Calculated properties

Compound; Symmetry; System; observed; Theory; Remark; Result
BaLaAu4; -; (11-20) film, about 7 Å thick (on the ordered crystal's own axes), with Cu for the outermost Au; -; r2SCAN; -; density of electronic states g(E) within roughly 0.2 eV on either side of the Fermi level 0.541 states/eV per atom
Ca3Sr2Ba4(1 0 0) surface; C2/m, monoclinic; d_slab = 9.4 Å; -; r2SCAN; doubtful; density of electronic states g(E) within roughly 0.2 eV on either side of the Fermi level 1.648 states/eV per atom
TiPd2Sn; -; (100) film, about 8 Å thick ({110} on the underlying tetragonal axes), with Pt for the outermost Pd; -; r2SCAN; -; density of electronic states g(E) within roughly 0.2 eV on either side of the Fermi level 0.904 states/eV per atom
CuCsAs; C2/m, monoclinic; -; -; r2SCAN+SOC; -; density of electronic states g(E) within roughly 0.2 eV on either side of the Fermi level 0.624 states/eV per atom
NbWMo4; Cmm2; (100) surface, 4.7 Å film; -; HSE06; -; density of electronic states g(E) within roughly 0.2 eV on either side of the Fermi level 0.779 states/eV per atom
NiYP2(1 0 0) surface; I-4m2, tetragonal; d_slab = 7.5 Å; -; r2SCAN; -; density of electronic states g(E) within roughly 0.2 eV on either side of the Fermi level 0.523 states/eV per atom
Sn6Rh4La(0 0 1) surface; I-42m, tetragonal; d_slab = 4.8 Å; -; r2SCAN+SOC; -; density of electronic states g(E) within roughly 0.2 eV on either side of the Fermi level 0.439 states/eV per atom
Y3Co; Pnma; (001) surface, 9.3 Å film; -; r2SCAN+rVV10; -; density of electronic states g(E) within roughly 0.2 eV on either side of the Fermi level 1.240 states/eV per atom
L10 NiFe; -; -; Fe0.5Ni0.5 (alloy, Fm-3m): ordered moment 2.54 μB (single crystal, for Fe, 300 K, disordered, neutron scattering); LDA; -; "density of electronic states g(E) within roughly 0.2 eV on either side of the Fermi level 0.659 states/eV per atom; average vF 4.377 10⁵ m/s; spin polarization near the Fermi level -31.71 %; largest local magnetic moment (spin contribution) 2.522 Bohr magnetons"
ordered YTe0.5Se0.5; P4mm, tetragonal; -; -; HSE06; -; "density of electronic states g(E) within roughly 0.2 eV on either side of the Fermi level 0.389 states/eV per atom; average vF 6.610 10⁵ m/s"
Al3CuCoRh; Amm2, orthorhombic; -; -; PBEsol; -; density of electronic states g(E) within roughly 0.2 eV on either side of the Fermi level 0.513 states/eV per atom
ordered ZrSe0.5Te1.5; Pm, monoclinic; -; -; r2SCAN+D3(BJ); -; density of electronic states g(E) within roughly 0.2 eV on either side of the Fermi level 0.158 states/eV per atom
FeLaSi3; I4mm, tetragonal; -; -; HSE06; -; density of electronic states g(E) within roughly 0.2 eV on either side of the Fermi level 0.329 states/eV per atom
Cu2USi2(1 0 0) surface; I4/mmm, tetragonal; d_slab = 5.8 Å; -; LDA; -; "density of electronic states g(E) within roughly 0.2 eV on either side of the Fermi level 1.869 states/eV per atom; spin polarization near the Fermi level 65.52 %"
ordered SnS0.5SeTe0.5(1 1 0) surface; Imm2, orthorhombic; d_slab = 16.3 Å; -; N12; -; density of electronic states g(E) within roughly 0.2 eV on either side of the Fermi level 0.231 states/eV per atom
Cu3Co; C2/m, monoclinic; -; -; WC; -; "density of electronic states g(E) within roughly 0.2 eV on either side of the Fermi level 0.889 states/eV per atom; average vF 2.849 10⁵ m/s; spin polarization near the Fermi level -61.38 %; largest local magnetic moment (spin contribution) 1.504 Bohr magnetons"
SnWS4; Cm, monoclinic; -; -; HSE06; -; density of electronic states g(E) within roughly 0.2 eV on either side of the Fermi level 0.194 states/eV per atom
ordered In0.5Ga0.5Bi; -; (110) thin film, roughly 13 angstroms thick, using the ordered phase's crystallographic axes, outermost bismuth atoms replaced by arsenic; -; WC; doubtful; density of electronic states g(E) within roughly 0.2 eV on either side of the Fermi level 0.416 states/eV per atom
PdRh8; I4/mmm, tetragonal; -; -; r2SCAN; -; density of electronic states g(E) within roughly 0.2 eV on either side of the Fermi level 1.421 states/eV per atom
Ag2Zr; I4/mmm, tetragonal; -; -; PBEsol; -; "density of electronic states g(E) within roughly 0.2 eV on either side of the Fermi level 0.542 states/eV per atom; average vF 2.420 10⁵ m/s"
AgCrTe2; R-3m; (11-20) surface, 3.9 Å film; -; LDA; doubtful; density of electronic states g(E) within roughly 0.2 eV on either side of the Fermi level 0.420 states/eV per atom
Co5Ru2; R-3m, rhombohedral; -; -; PBEsol; -; "density of electronic states g(E) within roughly 0.2 eV on either side of the Fermi level 1.238 states/eV per atom; spin polarization near the Fermi level -38.52 %; Voigt–Reuss–Hill shear modulus 128.3 GPa; VRH Young's modulus 329.7 GPa; c11 465.7 GPa; c12 169.5 GPa"
Zr3TiMo2N6; C2/m; (100) surface, 15.5 Å film; -; r2SCAN+D3(BJ); -; density of electronic states g(E) within roughly 0.2 eV on either side of the Fermi level 0.648 states/eV per atom
In4Co2Sc5(1 0 0) surface; Pbam, orthorhombic; d_slab = 3.7 Å; -; HSE06; -; "density of electronic states g(E) within roughly 0.2 eV on either side of the Fermi level 0.508 states/eV per atom; spin polarization near the Fermi level 14.38 %; largest local magnetic moment (spin contribution) 1.041 Bohr magnetons"
RhRu4Ti5(1 1 0) surface; P4/mmm, tetragonal; d_slab = 8.6 Å; -; r2SCAN+rVV10; -; density of electronic states g(E) within roughly 0.2 eV on either side of the Fermi level 0.642 states/eV per atom
Ti3Te4; C2/m, monoclinic; -; -; PBEsol; -; density of electronic states g(E) within roughly 0.2 eV on either side of the Fermi level 0.829 states/eV per atom
Fe8Ga; I4/mmm; (110) surface, 11.9 Å film; -; PBEsol; -; "density of electronic states g(E) within roughly 0.2 eV on either side of the Fermi level 1.090 states/eV per atom; spin polarization near the Fermi level -9.17 %; largest local magnetic moment (spin contribution) 2.456 Bohr magnetons"
Ti5AlPb2; I4/mcm; (100) surface, 10.6 Å film; -; optPBE-vdW; -; density of electronic states g(E) within roughly 0.2 eV on either side of the Fermi level 1.376 states/eV per atom
Ru2LaSb2; -; (101) thin film, roughly 8 angstroms thick, using the ordered phase's crystallographic axes, outermost antimony atoms replaced by phosphorus; -; MS0; -; density of electronic states g(E) within roughly 0.2 eV on either side of the Fermi level 0.884 states/eV per atom
Pt2Au; P-3m1; (0001) surface, 13.9 Å film; -; PBEsol; -; density of electronic states g(E) within roughly 0.2 eV on either side of the Fermi level 1.119 states/eV per atom
RhTi3; Cmcm, orthorhombic; -; -; r2SCAN+SOC; -; density of electronic states g(E) within roughly 0.2 eV on either side of the Fermi level 0.839 states/eV per atom
CoCeGe3; I4mm, tetragonal; -; -; optPBE-vdW; -; density of electronic states g(E) within roughly 0.2 eV on either side of the Fermi level 1.285 states/eV per atom